Computed values

| Crystal | Space group | System | Method | Result |
|---|---|---|---|---|
| tetragonal SrPdRuGe2 | I-4m2 | - | r²SCAN | electronic DOS in a window of about ±0.2 eV centered on the Fermi energy 0.311 states/eV per atom; intraband plasma frequency ωp (isotropic average) 3.842 eV; ħω_p,ab 3.482 eV; unscreened plasma frequency along c 4.478 eV; ρ × λ (directional average) 20.91 10⁻¹⁶ Ω m²; basal-plane resistivity scaling figure of merit (ρ0λ) 23.23 10⁻¹⁶ Ω m² |
| tetragonal AlZr | P4/nmm | using the MgZr cell parameters | PBEsol+SOC | electronic DOS in a window of about ±0.2 eV centered on the Fermi energy 0.899 states/eV per atom; average vF 2.868 10⁵ m/s |